formula & case & functional & remark & direct non-radiative multiphonon capture cross-section for holes at 300 K, defect initially in charge state -2 [cm²] \\
\hline
baddeleyite-type hafnium dioxide & Pd substitutional on Hf (PdHf), net magnetization 1 μB (q = -1), 0 μB (q = -2), metastable geometry for q = -2 & r2SCAN + one-dimensional multiphonon theory with HSE06 coupling & a lower electronic state was found; the host also self-traps holes; from an extrapolated curve; other routes probably dominate; such values missed their lab check badly, and real capture can be far faster & 1.2e-21 \\